DFT results

When the (112̄0) face of TaRuGe (space group P6̄m2) (8.5 Å thin film) is calculated with r²SCAN+rVV10, the density of states within about 0.2 eV of the Fermi energy is 0.821 states/eV per atom.
We ran LDA on the (110) face of YCuP (space group I4₁md) (6.9 Å thin film) and found that its density of states within about 0.2 eV of the Fermi energy is 0.471 states/eV per atom.
When the (110) face of RhPt₅Pd₄ (space group P4/mmm) (5.8 Å thin film) is calculated with r²SCAN+SOC, the density of states within about 0.2 eV of the Fermi energy is 1.538 states/eV per atom.
We ran HISS+SOC on the (110) face of MgTaPt₂ (space group P4/mmm) (6.1 Å thin film) (remark: doubtful) and found that its density of states within about 0.2 eV of the Fermi energy is 0.370 states/eV per atom.
We ran r²SCAN+SOC on the (112̄0) face of In₅P₄As (space group R3̄m) (3.9 Å thin film) and found that its density of states within about 0.2 eV of the Fermi energy is 0.186 states/eV per atom.
When the (010) surface of V5Ru6Zn (space group Cmmm) (12.6 Å film) is calculated with PBEsol, the density of states within about 0.2 eV of the Fermi energy is 0.905 states/eV per atom.
When the (112̄0) face of SrMg₂Zn₂In₂ (space group R3̄m) (9.2 Å thin film) is calculated with GAM, the density of states within about 0.2 eV of the Fermi energy is 0.504 states/eV per atom.
When the (100) face of MoPd₂ (space group Cmcm) (16.4 Å thin film) is calculated with vdW-DF3-opt1, the density of states within about 0.2 eV of the Fermi energy is 0.898 states/eV per atom.